formula	system	theory	remark	result
wurtzite-structure (B4) CoO(0001) with 5.7 bridging OH per nm², standing in for the native oxide of cobalt	reaction O-H* + HfCl4 → O-HfCl3* + HCl at a full inhibitor layer of aniline (bound by aniline + OH* → C6H6N* + H2O; 3.6 per nm²), less one molecule per cell,, surface cell area 1.40 nm², p = 10 Pa	transition-state theory on optB88-vdW//r²SCAN+rVV10	not checked against measurements; from a constrained structure, not a true saddle; the true top may be higher; this method nearly closes the oxide's gap; with estimated vibrations	lg(r_net / s⁻¹) per site, competing pathways excluded, T = 150 °C 2.1; lg(r_net / s⁻¹) per site, competing pathways excluded, T = 250 °C 3.9; lg(r_net / s⁻¹) per site, competing pathways excluded, T = 350 °C 4.1
N on O's site in amorphous In-Ga oxide (In:Ga = 1:5)	at an O site originally bonded to Ga at 1.83 Å, Ga at 1.85 Å, In at 2.13 Å	HSE06	a learned potential made the glass; not checked against measurements, and a related check on crystals missed; a single hole may be bound too weakly; one site in one model	effective electron correlation energy (U) 0.69 eV
amorphous In-Ga-Zn-O (In:Ga:Zn = 5:1:6)	In atom (neighbours O at 2.07, 2.14, 2.19, 2.21, 2.22 and 2.42 Å; nearest metal Zn at 2.93 Å; 5.64 Å from the defect) at an O vacancy (charge +1; the missing O was bonded to 2 In and 2 Zn; nearest metals In at 2.0 Å, Zn at 2.1 Å, In at 2.2 Å, Zn at 2.6 Å and Ga at 3.6 Å)	LAK on r²SCAN geometries	not checked against measurements; a learned potential made the glass; the isotropic part lacks core polarization; this form is never the stable one in HSE06	¹¹⁵In isotropic hyperfine coupling constant 33.9 MHz; principal ¹¹⁵In hyperfine coupling constant of least magnitude 30.8 MHz; ¹¹⁵In hyperfine interaction along the principal axis of second-strongest coupling 31.1 MHz; largest-magnitude principal value of the ¹¹⁵In hyperfine tensor 39.8 MHz
rutile TiO2	(001) film at -3% biaxial strain, space group P42/mnm	PBEsol	not checked against measurements	ω_min of the optical phonons at Γ (24-atom cell, nonanalytic term excluded) 48 1/cm; maximum optical phonon frequency at Γ (24-atom cell, LO–TO splitting neglected) 850 1/cm
amorphous InGaZnO₄ generated with a cooling rate of 3 K/ps	Zn atom (bonded to 4 O; 3.24 Å from the defect) at interstitial H (charge +1; as a hydroxyl; nearest metals Ga at 2.3 Å, Zn at 2.4 Å, Zn at 2.5 Å, Ga at 2.6 Å and Zn at 3.2 Å)	LAK on r²SCAN geometries	such values missed their lab check; a learned potential made the glass	⁶⁷Zn quadrupole coupling C_Q (eQV_zz/h) 15.4 MHz
atomic I adsorbed on Mo/N-terminated β-Mo2N(001)	-	optB88-vdW//rev-vdW-DF2	the same calculation in rev-vdW-DF2 missed its lab check	chemisorption or physisorption energy (negative if bound) -3.78 eV; ΔE_form (ref. HI(g) and H₂(g)) -2.71 eV
the gas-phase dissociation AlMe(iBu) → Al(iBu) + CH3	-	PBE0-D3(BJ)//ωB97X-D3(BJ)	not checked against measurements	bond dissociation energy at 0 K 2.05 eV
isolated neutral Br–Ru atom pair	lowest state identified, spin-unrestricted SCF	scalar-relativistic r²SCAN	-	⟨S²⟩ at 1.3 Å 0.76; ⟨S²⟩ at 1.4 Å 0.76; ⟨S²⟩ at 1.5 Å 3.77; ⟨S²⟩ at 1.6 Å 3.77; ⟨S²⟩ at 1.8 Å 3.77; ⟨S²⟩ at 2 Å 3.77